We ran r2SCAN+SOC on the (10-10) facet of Zr3PtCu2Al3 in P-62m (film 5.7 angstroms in thickness) (remark: doubtful: it includes the strain energy of another functional's geometry) and found that its surface formation energy is 2.26 J m-2.

When LaNi2Al5 in Immm is calculated with r2SCAN, the electronic density of states near the Fermi level (within about 0.4 eV) is 0.323 states/eV per atom.

When a neutral Ba interstitial in Ba2S in P4/nmm (24-atom supercell) is calculated with LDA, the electronic density of states near the Fermi level (within about 0.4 eV) is 0.677 states/eV per atom.

When a two-dimensional crystal of Mo2STe3 in C2/m (2L) is calculated with r2SCAN+rVV10, the ionization potential is 4.52 eV.

When a Mn substitutional on Na in juangodoyite Na2CuC2O6 (1 out of 8) is calculated with r2SCAN (remark: doubtful: the moment doesn't fit the electron count, so bands are partly filled on this k-mesh), the calculated largest spacing between adjacent energy levels near the Fermi level is 2.613 eV and the calculated HOMO-LUMO energy gap ΔEHL is 0.000 eV.

When the (101) facet of Sc5Ru4Rh in P4/mmm (film 9.3 angstroms in thickness) is calculated with r2SCAN, the electron work function is 3.54 eV.

When a Ti substitutional on Zr in dizirconium carbide in P-3m1 (25% Ti doping) is calculated with TM, the electronic density of states near the Fermi level (within about 0.4 eV) is 0.829 states/eV per atom.

We ran HSE06 on a Mo substitutional on Mn in Mn3Co in P6_3/mmc (1 out of 18) and found that its electronic density of states near the Fermi level (within about 0.4 eV) is 0.691 states/eV per atom.

When the (010) surface of PdAg5 in Cmmm (12.0 Å film) is calculated with r2SCAN, the electronic density of states near the Fermi level (within about 0.2 eV) is 0.257 states/eV per atom.

When a Hf substitutional on Zr in Zr2SbP in P6_3/mmc (1 out of 16) is calculated with r2SCAN, the lattice parameter a is 3.843 Å, the c lattice constant is 13.30 Å, the average bond length at the dopant site (3 nearest neighbors) is 2.586 Å and the ΔV_atom/V_atom is -0.212 %.

When NiAgCu2 in R3m is calculated with EAM (force field), the elastic stiffness constant C44 is 26.16 GPa, the Hill-averaged Poisson ratio is 0.388, the speed of sound (longitudinal, polycrystalline) is 4.114 km/s, the isotropic aggregate VS is 1.758 km/s and the θD^el is 249.3 K.

When a Sb substitutional on Te (site 1 of 4) in Zr2TaNbTe8 in P-3m1 (1 out of 24) is calculated with r2SCAN+D3(BJ), the lattice parameter a is 3.833 Å, the c lattice constant is 26.89 Å, the average bond length at the dopant site (3 nearest neighbors) is 2.804 Å and the ΔV_atom/V_atom is -0.699 %.

When LiSnBr3 in P-1 is calculated with r2SCAN, the lattice parameter a is 4.347 Å, the cell length b is 7.245 Å and the c lattice constant is 10.21 Å.

When a neutral I-site vacancy in CuFeBr2I2 in C2 (30-atom supercell) is calculated with r2SCAN (remark: not the ground state), the calculated largest spacing between adjacent energy levels near the Fermi level is 0.283 eV and the calculated HOMO-LUMO energy gap ΔEHL is 0.275 eV.

When a neutral S vacancy in Hf4SeS in P-6m2 (24-atom cell, from the pure elements) is calculated with HSE06 (remark: doubtful: it includes the strain energy of another functional's geometry), the energy of formation is 4.56 eV.

When CdCo2F6 in P-31m is calculated with PBEsol+DMFT, the long-time d-shell moment in the paramagnet (maximum over sites) is 2.930 μB and the maximum short-time (τ = 0) d-shell moment is 2.941 μB.

We ran PBEsol on a Cd substitutional on Ga in TaCuGa2 in P4/mmm (1 out of 16) and found that its electronic density of states near the Fermi level (within about 0.4 eV) is 0.239 states/eV per atom.

We ran r2SCAN on a Ta substitutional on vanadium (next to 3 N) in V8Ga2C3N3 in P-3m1 (12.5% Ta doping) and found that its lattice parameter a is 2.914 Å, its c lattice constant is 22.78 Å, its average bond length at the dopant site (3 nearest neighbors) is 2.169 Å and its ΔV_atom/V_atom is 2.092 %.

When a Bi substitutional on Sc (next to 3 Si and 3 Te) in Sc8Si3Te4Se in R-3m (1 out of 16) is calculated with r2SCAN, the electronic density of states near the Fermi level (within about 0.4 eV) is 0.332 states/eV per atom.

When the (100) facet of silver zinc phosphate in I-4 (film 10.2 angstroms in thickness) is calculated with LDA (remark: doubtful: it includes the strain energy of another functional's geometry), the surface formation energy is 0.67 J m-2.

When the (100) surface of Sc3SeS2 in Immm (5.5 Å film) is calculated with r2SCAN+SOC (remark: doubtful: it includes the strain energy of another functional's geometry), the surface formation energy is 1.02 J m-2.

We ran HISS+SOC on the (11-20) surface of Cs2SiH6 in P-3m1 (8.6 Å film) and found that its calculated lowest direct bandgap is 3.022 eV.

When Cl substituting for S in a sheet of YSI (1 in 12) is calculated with r2SCAN, the calculated largest spacing between adjacent energy levels near the Fermi level is 3.017 eV and the calculated HOMO-LUMO energy gap ΔEHL is 0.000 eV.

We ran HSE06 on a neutral Zn-site vacancy in Y2ZnAl in Amm2 (24-atom supercell) and found that its electronic density of states near the Fermi level (within about 0.4 eV) is 0.770 states/eV per atom.